| crystal | symmetry | system | functional | remark | result |
|---|---|---|---|---|---|
| a shorted capacitor of polar (Pca21) Hf0.5Zr0.5O2 (111) between Ru(0001) electrodes | - | 6 cation planes thick, ordered alloy, hcp Ru strained to fit the film, abrupt single-domain model, polarization counted from cubic fluorite, with Nb in place of the metal of the electrode's first plane at its top interface, at the top electrode | LDA on r2SCAN+rVV10 geometries | the same calculation in r2SCAN+rVV10 missed its lab check; includes any change in the interface's bonding | change in electron barrier height on polarisation reversal (pointing away from the electrode minus towards it) -0.22 eV |
| an O vacancy with added S near the interface of SiO2 on the polar faces of 4H-SiC | - | 0.9 Å into the amorphous SiO2 from interface 1, the Si face, (0001), of 4H-SiC against SiO2 | TASK | one site in one model; one charge is only metastable; its rebonding leaves an atom further out short of a bond; the same calculation in HSE06 missed its lab check | Fermi level above the 4H-SiC VBM at which charge states +2 and +1 have equal formation energy -0.95 eV |
| bare, unpassivated (10-10) GaN | - | Mo atom (bonded to 6 F, and to N of the surface) of intact adsorbed MoF6, 1.01 nm⁻² coverage | PBEsol ΔSCF on r2SCAN+rVV10 geometries | its lab check passed, but had no case like this; its calibration, in a metal, may not carry over; less sure, as electrons probably drifted into a level that the hole pulls down; functionals disagree widely; less sure for a transition metal in a compound | Mo 3d5/2 core-level binding energy (CLBE, from the surface's pre-adsorption vacuum level, aligned to one measured peak) 237.55 eV |
| the reaction Ir(CH2CHCH2)(CO)3* + O* → Ir(CH2CHCH2)(CO)2* + CO2* on Ir(211) precovered with 7.7 O per nm² | - | 1.82 nm² cell | r2SCAN+rVV10//rev-vdW-DF2 | the same calculation in rev-vdW-DF2 missed its lab check on clean surfaces' barriers; the barrier may be too high, as the path starts above the reactants' lowest state; a lower path, on which other bonds change too, may exist; the clean surface's cell may differ in width | ΔETS relative to the clean surface (gas-phase reference for both) 3.26 eV |
| hydroxylated m-HfO2(-111) with 2.3 terminal and 2.3 bridging OH groups per nm² | - | band of the antisymmetric Hf-O stretch of O bonded to three Hf and Si (mixed with the skeletal bend at Si bonded to three Cl and two O; one mode per cell) at the reacting site after the step O-H* + SiCl4 → O-SiCl3* + HCl, lateral cell size 1.3 nm² | rev-vdW-DF2 | not checked against measurements; the product may have lower forms; less sure, as it couples to atoms that were held | absolute IR intensity A per cell (E-field perpendicular to the surface) 24 km/mol |
| Cu2Al3 | No. 164 | freestanding (10-10) thin film (t = 2.91 nm), 25 atomic planes, both outermost planes Al, [0001] transport at 300 K | PBEsol on rescaled r2SCAN geometries | not checked against measurements | ballistic electrical conductance per unit width with a rigid -0.2 eV shift of the Fermi level 15.3 G₀/nm; ballistic electrical conductance per unit width with a rigid -0.1 eV shift of the Fermi level 13.8 G₀/nm; ballistic electrical conductance per unit width with a rigid +0.1 eV shift of the Fermi level 13.7 G₀/nm; ballistic electrical conductance per unit width with a rigid +0.2 eV shift of the Fermi level 13.5 G₀/nm |
| polar orthorhombic (Pca21) Hf0.5Zr0.5O2 with Mg on 3.12% of the cation sites and compensating vacancies on 1.56% of the O sites | - | clamped to the polar phase's (001) plane at +1% biaxial strain, in its own lowest orientation, one quasi-random Zr16Hf15MgO63 cell | LDA | not checked against measurements | pseudocubic lattice parameter, shortest axis 4.969 angstrom; middle pseudocubic lattice parameter 5.046 angstrom; longest pseudocubic lattice parameter 5.240 angstrom |
| C | No. 227 | (Be_C + Mg_C) complex, charge +1, spin 1/2, about Cs symmetry, nucleus: Mg with 1 Be at 1.91 Å and 8 C at 2.02 to 2.58 Å, part of the defect, 2.02 Å from the atom with the most spin | PBEsol on HSE06 geometries | - | ²⁵Mg quadrupolar coupling constant CQ -15.2 MHz; net unpaired spin inside the atomic Voronoi polyhedron 0.049 electrons |
| GaF3(01-12) with one added GaF3 unit | - | reaction Ga* + TMEDA(g) → Ga(TMEDA)* (TMEDA = tetramethylethylenediamine) at the added Ga atom (originally bonded to 6 F), 2.01 nm² cell | ωB97M-V//r2SCAN+rVV10 | not checked against measurements | energy of reaction for ligand uptake -3.20 eV |
| F on O's site in amorphous In-Ga-Zn oxide (In:Ga:Zn = 1:3:6) | - | - | HSE06 | a learned potential made the glass; not checked against measurements; a lower hop is often missed; one hop doesn't show how mobile it is | SD of the lowest hop barrier over sites, F hopping at charge +1 0.54 eV |
| amorphous In-Ga-Zn oxide (In:Ga:Zn = 1:4:1) | - | O atom (bonded to 3 In; 3.13 Å from the defect) at interstitial H (charge +1; as a hydroxyl; nearest metals Zn at 2.4 Å, In at 2.7 Å, In at 2.8 Å, Zn at 2.9 Å and Ga at 3.2 Å) | r²SCAN | such values missed their lab check; a learned potential made the glass; the sign means little, as η is near 1 | NQCC C_Q for ¹⁷O 3.47 MHz; electric field gradient asymmetry parameter 0.91 |
| a-InGaO (In:Ga = 1:2) | - | O atom (of a hydroxyl; neighbours Ga at 2.09 Å (which has 5 O), In at 2.23 Å (5 O), In at 2.35 Å (6 O); H at 1.007 Å; 1.01 Å from the defect) at interstitial H (charge +1; as a hydroxyl; nearest metals Ga at 2.3 Å, In at 2.4 Å, In at 2.6 Å, Ga at 2.7 Å and In at 2.9 Å) | HSE06 ΔSCF on r2SCAN geometries | a learned potential made the glass; without the cell's charged background, about 0.2 eV higher per unit of positive charge | XPS chemical shift ΔEb of the O 1s level relative to its mean in the defect-free film 0.59 eV |
| reaction Ni(EtCp)* → Ni(cyclo[C(CHCH3)CHCHCHCH])* + H* on Ni/Si-terminated NiSi(010) (axes b < a < c) | - | - | rev-vdW-DF2 | the barrier may be too low, as DFT didn't follow the whole path | carbon-hydrogen distance in the activated complex (bond being broken) 1.73 angstrom; imaginary frequency of the transition state (magnitude, rigid slab) 626 1/cm; Bader charge on the adsorbate in the transition state (net) -0.98 e; ZPE correction to the forward barrier -0.20 eV |
| tungsten cluster (5 atoms) on SiO2 (α-cristobalite, (101) surface, 4.9 Si-H per nm²) | - | most stable 3D or vertical isomer | r2SCAN+rVV10 | - | minimum W-W interatomic distance in the cluster 2.31 angstrom; d_min to surface O 2.30 angstrom; net Bader charge of the cluster 0.20 e; total Hirshfeld spin moment of the cluster 1.9 μB; adhesion energy relative to the free cluster frozen in its supported geometry (positive = bound) 1.70 eV |
| hydroxylated α-Al2O3(1-102), with 4.1 terminal OH and 4.1 bridging OH per nm² | - | surface Al atom (bonded to 5 O, and to O of the adsorbate; 1.6 Å below the adsorbate-free surface's top heavy atom) beside intact adsorbed acetylacetone (enol), coverage 0.82 per nm² | PBEsol ΔSCF on r2SCAN+rVV10 geometries | at best metastable, as a reacted form is lower | Al 2p3/2 relative binding energy (substrate line set to zero) 0.10 eV |
| amorphous indium gallium zinc oxide with an atomic ratio of In:Ga:Zn = 3:2:1 | - | O atom (bonded to 2 Ga and 1 Zn at 1.82 to 2.18 Å), defect-free, melt-quenched sample 5 | HSE06 on r2SCAN geometries | such values missed their lab check; a learned potential made the glass | NQCC C_Q for ¹⁷O 4.96 MHz |